formula	theory	remark	result
hexagonal Co(0001)/cubic AlP(111)A	r2SCAN+rVV10	this method failed a lab check: work of separation	work of separation (WoS) 2.37 J/m^2
rhombohedral Fe2O3(01-12)/cubic Si(110) interface	r2SCAN+rVV10 with HSE06 band edges	-	VBM of Fe2O3 relative to Si -1.94 eV; CBM of Fe2O3 relative to Si 0.385 eV
β-YSF(10-10)/cubic BaSnO3(110) interface, fit 2	r2SCAN+rVV10 with HSE06 band edges	-	VBM of YSF relative to BaSnO3 1.31 eV; CBM of YSF relative to BaSnO3 2.26 eV
γ′-Cu3Al(100)/rhombohedral BaTiO3(11-20)	r2SCAN+rVV10	-	d_min (film–substrate) 1.78 angstrom; interface dipole barrier 1.36 eV
hexagonal ZrB2(10-11)/half-Heusler TaRuSb(110)	r2SCAN+rVV10	this method failed a lab check: work of separation	work of separation (WoS) 3.15 J/m^2
hexagonal MoS2(0001)/cubic Si(110) interface, fit 3	r2SCAN+rVV10 with HSE06 band edges	-	VBM of MoS2 relative to Si -0.158 eV; CBM of MoS2 relative to Si 0.173 eV
monoclinic Al2O3(100)/cubic CdS(110) interface, fit 2	r2SCAN+rVV10 with HSE06 band edges	-	VBM of Al2O3 relative to CdS -1.59 eV; CBM of Al2O3 relative to CdS 2.94 eV
orthorhombic PtGe(001)/cubic ZnSe(100)	r2SCAN+rVV10	this method failed a lab check: work of separation	work of separation (WoS) 0.976 J/m^2
tetragonal MgF2(101)/cubic SrMnO3(111), fit 2	r2SCAN+rVV10	-	work of separation (WoS) 1.55 J/m^2; d_min (film–substrate) 1.98 angstrom; interface dipole barrier 1.65 eV
cubic GaAs(110)/tetragonal Ba2ZrO4(001) interface	r2SCAN+rVV10 with HSE06 band edges	-	VBM of GaAs relative to Ba2ZrO4 1.95 eV; CBM of GaAs relative to Ba2ZrO4 -1.35 eV
La–AlAs(001) interface	r2SCAN with HSE06 band edges	this method failed a lab check: a barrier's change between two contacts on one III–V crystal; this method failed a lab check: a barrier's change between two nitrides or other such compounds on Si or Ge	Ec − EF at the interface 0.246 eV; EF − Ev at the interface 1.75 eV
hexagonal C(0001)/rhombohedral Ba3As2O8(0001)	r2SCAN+rVV10	this method failed a lab check: work of separation	work of separation (WoS) 0.330 J/m^2